crystal  space group  theory  interband ε2 at 3 eV  interband ε2 at 5 eV
Y2AuZn3Ga4  P-4m2  r2SCAN meta-GGA  17  7.6